Calculated properties

- Cu2ScAlO4 (space group C2/m, No. 12): PBE+U (remark: doubtful) hole effective mass (harmonic mean over directions) 3.863 m0
- In2Al2S5O (space group C2): r²SCAN hole effective mass (harmonic mean over directions) 0.685 m0
- MgHgZn2Te4 (space group P-4m2, No. 115): PBE+D3 hole effective mass (harmonic mean over directions) 0.212 m0
- Tl4SnS4 (space group P-43m, No. 215): DFT-LDA hole effective mass (harmonic mean over directions) 0.356 m0, GH 6.73 GPa, polycrystalline Young's modulus (Hill) 19.10 GPa, C11 53.81 GPa, C12 32.61 GPa
- rhombohedral potassium niobate (space group R3m, No. 160): WC (remark: doubtful) hole effective mass (harmonic mean over directions) 1.729 m0
- WSO6 (space group P4mm): GGA-PBE (remark: doubtful) hole effective mass (harmonic mean over directions) 1.465 m0
- layered Li2MnO3 (space group C2/m): DFT-LDA (remark: doubtful) hole effective mass (harmonic mean over directions) 3.511 m0
- Li3ScF2Cl4 (space group I4/mmm, No. 139): r²SCAN hole effective mass (harmonic mean over directions) 2.588 m0
- MgGaAlO4 (space group Imma, No. 74), -2.4% [100] uniaxial strain: GGA-PBEsol (remark: doubtful) hole effective mass (harmonic mean over directions) 1.843 m0
- CsLi2Cl3 (space group Cmcm, No. 63): r²SCAN (remark: doubtful) hole effective mass (harmonic mean over directions) 7.265 m0
- PbCdSe2 (space group I4/mcm, No. 140): r²SCAN hole effective mass (harmonic mean over directions) 0.294 m0
- SnSi4C7 (space group P-6, No. 174): PBE+D3(BJ) (remark: doubtful: the gap is so narrow that the bands may be inverted) hole effective mass (harmonic mean over directions) 0.113 m0
- beta-SrCN2 (space group R-3m): TASK hole effective mass (harmonic mean over directions) 1.135 m0
- CuCrO2 (space group C2/m), +0.5% biaxial strain in the (001) plane: mBJ (remark: doubtful) hole effective mass (harmonic mean over directions) 1.504 m0
- Pb2SnHfO6 (space group P4/mmm, No. 123): GGA-PBE hole effective mass (harmonic mean over directions) 1.742 m0
- Y2Zr2O5Se2 (space group I4/mmm, No. 139), under 4 GPa: mBJ hole effective mass (harmonic mean over directions) 0.630 m0
- InGaO3 (space group R-3), +2.4% biaxial strain in the (0001) plane: GGA-PBEsol hole effective mass (harmonic mean over directions) 2.250 m0, ΔE vs. the undeformed cell 14.12 meV per atom, average in-plane stress (tensile positive) 8.463 GPa
- cubic CsGeCl3 (space group Pm-3m): GGA-PBE hole effective mass (harmonic mean over directions) 0.066 m0
- WSeTe (space group P-6m2, No. 187), biaxially strained by -1.5% in the (0001) plane: PBE+D3(BJ) hole effective mass (harmonic mean over directions) 0.565 m0, ΔE vs. the undeformed cell 6.447 meV per atom, average in-plane stress (tensile positive) -3.190 GPa
- Ga5Al3N8 (space group Cm, No. 8), uniaxially strained by +1.5% along [001], zero transverse strain: GGA-PBEsol hole effective mass (harmonic mean over directions) 0.534 m0, ΔE vs. the undeformed cell 2.612 meV per atom, stress along the uniaxial loading direction (positive for tension) 5.214 GPa
- CdMgC2S6 (space group R-3, No. 148): GGA-PBE hole effective mass (harmonic mean over directions) 1.153 m0
- GeSi5N8 (space group Pm, No. 6), (001) in-plane biaxial strain of -3.6%, no out-of-plane cell relaxation: vdW-DF-cx hole effective mass (harmonic mean over directions) 1.229 m0
- ZrSnO4 (space group Pc): GGA-PBE hole effective mass (harmonic mean over directions) 2.556 m0
- SrMgO2 (space group P4/mmm, No. 123): r²SCAN hole effective mass (harmonic mean over directions) 1.069 m0
- NaLuTi2O6 (space group Amm2, No. 38), under 2.5 GPa: r2SCAN+rVV10 hole effective mass (harmonic mean over directions) 1.450 m0
- MgZnSSe (space group Pmm2, No. 25), -1% [001] uniaxial strain: GLLB-SC hole effective mass (harmonic mean over directions) 0.509 m0
- magnesium silicon nitride (space group R3m, No. 160), biaxially strained by +3% in the (0001) plane: DFT-LDA (remark: doubtful) hole effective mass (harmonic mean over directions) 0.880 m0
- MgZnSiGeO6 (space group R3, No. 146), biaxially strained by -3% in the (0001) plane: GGA-PBE (remark: doubtful) hole effective mass (harmonic mean over directions) 1.843 m0, ΔE vs. the undeformed cell 27.04 meV per atom
- GdGa2AlO6 (space group R3, No. 146), with the lattice vectors of InGa2AlO6: GGA-PBEsol (remark: doubtful) hole effective mass (harmonic mean over directions) 2.095 m0
- LiC (space group Immm, No. 71), biaxially strained by +3% in the (010) plane: GGA-PBEsol hole effective mass (harmonic mean over directions) 1.758 m0, ΔE vs. the undeformed cell 5.251 meV per atom, average in-plane stress (tensile positive) 2.569 GPa
- InGa4P5 (space group Imm2, No. 44), +3% [100] uniaxial strain: WC hole effective mass (harmonic mean over directions) 0.167 m0
- In3GaAl2N6 (space group Cm), +1% biaxial strain in the (100) plane: PBE+D3 hole effective mass (harmonic mean over directions) 0.342 m0